Computed values

According to HSE06-D3(BJ)//r2SCAN+rVV10, the etch step (*Ge)(*Si)(*SiCl)GeCl + H(g) → (*Ge)(*SiCl)GeHCl + *Si• (H• breaking the Ge-Si back bond, from the Ge side) on (100) surface of Si₀.₅Ge₀.₅ in the 2×1 reconstruction with one Cl at each end of every dimer (at a site with one Ge that starts bonded to Cl at 2.16, Si at 2.41, Si at 2.47 and Ge at 2.44 Å, whose 2.41 Å bond breaks, 1.22 nm² cell) (remark: its k-points omit Γ, so the gap may be too wide; one random arrangement of the alloy) has a computed HOMO–LUMO gap of the thin slab before the step, including surface states of 1.89 eV, an E_HOMO − E_vac of the slab before reaction of -6.59 eV and a vacuum-aligned LUMO level of the starting slab of -4.70 eV.
According to HSE06-D3(BJ)//r2SCAN+rVV10, the etch step (*Ge)2GeF2 + H(g) → (*Ge)GeHF2 + *Ge• (H• breaking the Ge-Ge back bond; once the site has reacted with 1 F2) on Ge(111), with one F on each top Ge atom (1.25 nm² cell) (remark: an adsorbed atom starts beneath the surface; its k-points omit Γ, so the gap may be too wide) has a computed HOMO–LUMO gap of the thin slab before the step, including surface states of 1.84 eV, an E_HOMO − E_vac of the slab before reaction of -7.89 eV, a vacuum-aligned LUMO level of the starting slab of -6.05 eV and a computed energy gap E_g of the thin slab with its surface states after reaction, before product desorption of 1.01 eV.
At the HSE06-D3(BJ)//r2SCAN+rVV10 level, the reaction Ti(OiPr)4 → Ti(OiPr)3* + OiPr* (dissociative adsorption) on bare (-111) surface of monoclinic ZrO₂ (1.33 nm² cell) (remark: the saddle covers only a later part of the step) shows a computed gap between the highest occupied and lowest unoccupied levels of the thin slab at the transition state (surface states included) of 4.72 eV.
At the r2SCAN+rVV10 level, the etch step (*Si)2(*SiBr)SiBr + H2O(g) → (*Si)2(*SiBr)Si(OH) + HBr(g) (H2O replacing Br) on Si(100)-(2×1), with one Br on each dimer atom (1.18 nm² cell) (remark: its k-points omit Γ, so the gap may be too wide) shows a computed HOMO–LUMO gap of the thin slab before the step, including surface states of 1.48 eV and a computed E_LUMO − E_HOMO of the reacted thin slab (surface states counted, any gas product removed) of 1.49 eV.